Relaxed structures from a DFT study of Fe on Ga's site next to Si on Ga's site in Ga2O3 (C2/m); on the Ga site with 4 O at a mean 1.84 Å and the Ga site with 6 O at a mean 2.00 Å

They can include metastable forms, forms that only their symmetry keeps from distorting, and reference structures, such as a clean host or a free molecule. Many lattices were held, and may come from another functional. Learned potentials proposed many of the starting structures, and made any amorphous part.

A supercell with the defect (1 Fe, 66 Ga, 102 O and 1 Si atoms, charge +1, net moment 5 μB), relaxed in HSE06:
170
Lattice="-3.3507 -4.5598 -11.2842 -1.3888 -12.1593 5.641 -10.8679 6.0797 -5.6454" pbc="T T T"
Ga -13.525 1.51 -15.274
O -13.126 -4.526 -13.49
O -13.065 -1.52 -13.496
O -13.122 1.485 -13.484
Ga -10.164 -0.003 -12.955
Ga -10.159 -3.039 -12.948
O -9.178 -4.564 -12.651
O -9.176 -1.519 -12.658
Ga -13.42 -6.067 -12.339
Ga -13.382 -3.019 -12.328
Ga -13.379 -0.021 -12.322
O -11.532 -6.062 -11.659
O -11.507 -3.032 -11.655
O -11.504 -0.006 -11.653
O -5.383 -4.563 -11.645
O -13.581 -7.589 -10.929
O -7.426 -6.101 -10.895
O -13.592 -4.524 -10.943
O -7.433 -3.048 -10.918
O -13.576 -1.518 -10.938
Ga -11.691 -10.644 -10.252
Ga -11.702 -7.597 -10.242
Ga -5.544 -6.07 -10.24
Ga -11.687 -4.55 -10.249
Ga -5.547 -3.045 -10.237
Ga -11.664 -1.518 -10.235
Ga -11.673 1.519 -10.238
O -9.788 -7.596 -9.913
O -3.648 -6.093 -9.903
O -9.778 -4.546 -9.927
O -9.758 -1.517 -9.914
O -9.758 1.524 -9.92
Ga -8.809 -9.126 -9.647
Ga -8.806 -6.069 -9.646
Ga -8.775 -3.038 -9.622
Ga -8.773 0.004 -9.623
O -12.024 -12.161 -9.087
O -12.044 -9.126 -9.088
O -12.044 -6.068 -9.094
O -5.882 -4.577 -9.077
O -12.028 -3.034 -9.087
O -5.889 -1.538 -9.071
O -12.019 0 -9.086
O -12.028 3.034 -9.071
O -5.852 -7.602 -8.914
O -8.319 -12.16 -7.855
O -8.335 -9.151 -7.879
O -8.336 -6.046 -7.876
O -8.319 -3.037 -7.847
O -8.322 0.003 -7.848
Ga -5.433 -13.657 -7.307
Ga -5.458 -10.601 -7.313
Ga -11.589 -9.127 -7.314
Si -5.428 -7.601 -7.324
Ga -11.592 -6.074 -7.319
Ga -5.458 -4.603 -7.306
Ga -11.567 -3.04 -7.312
Ga -5.436 -1.549 -7.295
Ga -11.561 -0.001 -7.312
Ga -11.57 3.042 -7.293
O -4.54 -8.969 -7.064
O -4.539 -6.233 -7.06
O -4.466 -12.115 -7.014
O -10.578 -10.634 -7.02
O -10.608 -7.6 -7.04
O -10.585 -4.565 -7.022
O -4.466 -3.09 -7.003
O -10.577 -1.521 -7.021
O -10.581 1.523 -7.011
O -10.583 4.563 -7.015
Fe -8.672 -7.599 -6.751
Ga -8.656 -13.681 -6.695
Ga -8.669 -10.651 -6.691
Ga -8.676 -4.547 -6.689
Ga -2.553 -3.056 -6.68
Ga -8.666 -1.515 -6.692
Ga -8.663 1.523 -6.697
O -6.642 -7.599 -6.203
O -6.771 -13.676 -6.005
O -6.771 -10.628 -6.006
O -12.919 -9.141 -6.007
O -12.916 -6.087 -6.009
O -6.773 -4.573 -6.002
O -6.776 -1.526 -5.999
O -6.775 1.516 -6.002
O -8.821 -12.157 -5.281
O -8.789 -9.115 -5.278
O -8.793 -6.086 -5.278
O -2.719 -4.593 -5.286
O -8.829 -3.044 -5.282
O -2.706 -1.536 -5.27
O -8.832 0.002 -5.28
O -8.827 3.039 -5.287
Ga -6.937 -12.182 -4.587
Ga -6.931 -9.167 -4.583
Ga -13.071 -7.605 -4.593
Ga -6.933 -6.035 -4.585
Ga -6.942 -3.019 -4.588
Ga -6.941 0.006 -4.592
Ga -6.937 3.039 -4.602
O -5.029 -15.208 -4.27
O -5.027 -12.167 -4.268
O -5.024 -9.129 -4.306
O -11.15 -7.604 -4.291
O -5.023 -6.069 -4.299
O -11.154 -4.566 -4.286
O -5.03 -3.035 -4.254
O -11.16 -1.519 -4.281
O -5.028 -0.001 -4.257
O -11.168 1.527 -4.266
Ga -4.043 -13.689 -3.976
Ga -4.042 -10.648 -3.976
Ga -10.155 -9.118 -3.993
Ga -4.054 -7.601 -3.99
Ga -10.162 -6.083 -3.997
Ga -4.039 -4.552 -3.966
Ga -10.175 -3.041 -3.988
Ga -4.038 -1.518 -3.964
Ga -10.178 0.002 -3.995
Ga -10.159 3.036 -3.991
O -7.228 -7.599 -3.498
O -7.275 -10.663 -3.428
O -7.283 -4.539 -3.429
O -7.295 -1.508 -3.43
O -7.284 1.523 -3.433
O -3.597 -13.701 -2.198
O -3.591 -10.649 -2.206
O -9.704 -9.117 -2.217
O -3.596 -7.604 -2.218
O -9.712 -6.077 -2.219
O -3.583 -4.556 -2.191
O -9.731 -3.025 -2.211
O -3.573 -1.527 -2.188
O -3.575 1.519 -2.206
Ga -6.82 -10.658 -1.651
Ga -6.825 -7.602 -1.689
Ga -6.83 -4.553 -1.654
Ga -6.83 -1.514 -1.66
O -5.841 -12.183 -1.364
O -5.842 -9.124 -1.394
O -5.839 -6.077 -1.392
O -11.97 -4.545 -1.38
O -5.843 -3.034 -1.357
Ga -3.93 -9.126 -1.052
Ga -10.054 -7.598 -1.062
Ga -3.926 -6.089 -1.054
Ga -10.06 -4.554 -1.061
Ga -3.932 -12.172 -1.042
Ga -3.935 -3.039 -1.032
Ga -3.917 0.004 -1.049
O -2.041 -9.12 -0.37
O -8.164 -7.6 -0.388
O -2.038 -6.08 -0.37
O -8.176 -4.554 -0.369
O -2.03 -3.042 -0.303
O -4.094 -10.639 0.361
O -4.092 -7.592 0.357
O -10.226 -6.085 0.353
O -4.08 -4.541 0.384
Ga -2.203 -10.642 1.045
Ga -2.201 -7.606 1.039
Ga -2.195 -4.577 1.038
O -6.431 -6.088 1.349
O -6.416 -9.12 1.365
Ga -5.428 -10.639 1.662
Ga -5.433 -7.6 1.656
O -2.542 -12.161 2.203
O -2.537 -9.116 2.202
O -2.534 -6.07 2.2
Ga -2.083 -12.149 3.975
